- SrTa4O11 [P6322]: DFT-HSE06 calculated largest energy gap near the Fermi level 5.117 eV, calculated energy gap between occupied and unoccupied states 5.117 eV
- Sr2Ni4GeSi [P-3m1], neutral Si-on-Ni antisite (next to 3 Ge and 3 Ni), 32-atom cell, from the pure elements: DFT-PBEsol formation energy E_f 0.00 eV
- CuIrCa₂N [P4/mmm, No. 123], Sb at the Ir position (SbIr), on 1 of 6 sublattice sites: DFT-r2SCAN lattice parameter along the a axis 4.965 Å, c lattice constant 3.864 Å, average distance from the impurity site to the 2 nearest atoms 2.208 Å, change in cell volume per atom 2.365 %
- KSnFBr2 [P21/m], sheet, 2 layers: DFT (LDA) calculated E_gap 2.78 eV
- Bi₃Ba [Pm3̄m, No. 221], Si at the Bi position (SiBi), on 1 of 24 sublattice sites: DFT-PBEsol (remark: doubtful) density of states N(E) averaged over approximately E_F ± 0.4 eV 0.536 states/eV per atom
- SrBa, (001) film, thickness of about 10 Å, with substitution of the outermost Sr by Eu: PBEsol+SOC E_vac − E_F 2.43 eV
- mcbirneyite (copper(II) orthovanadate), P at the O position (P_O) (site 2 of 4), on 1 of 16 sublattice sites: DFT-HSE06 density of states N(E) averaged over approximately E_F ± 0.4 eV 0.002 states/eV per atom, net spin magnetic moment per cell 3 μ_B, largest on-site spin moment 0.765 μ_B
- Al₂Fe₈Si [C2/m, No. 12]: DFT-PBEsol enthalpy of formation -0.25 eV per atom
- tetragonal GeP [I4mm], neutral P vacancy, 32-atom cell: DFT-PBEsol density of states N(E) averaged over approximately E_F ± 0.4 eV 0.264 states/eV per atom
- CdCa₂Sb₂(100) surface [Pnma, No. 62], t_film = 10.7 Å: DFT-r2SCAN EA 2.17 eV
- GaRbCs₂F₆ [Fm3̄m, No. 225]: DFT-HSE06 calculated E_gap 8.32 eV
- Cu₂Pt₂Co [R3̄m, No. 166]: EAM (force field) lowest ω_opt(Γ) (< 0 if imaginary) 44.46 cm^-1